First-principles data

r2SCAN+rVV10 gives an α-In2Se3-type monolayer of In2Se3 (at +1% biaxial strain, in a form with sixfold metals and the middle anion centred (AbCaB), on the polar form's lattice) (remark: not checked against measurements) an energy difference ΔE with respect to the polar phase of 128.95 meV per 5-atom cell.

PBEsol gives a 2D In₂S₃ monolayer of the α-In₂Se₃ structure type (at +2% biaxial strain, in a form with sixfold metals and the middle anion centred (AbCaB), on the polar form's lattice) (remark: not checked against measurements) an energy difference ΔE with respect to the polar phase of 96.82 meV per 5-atom cell.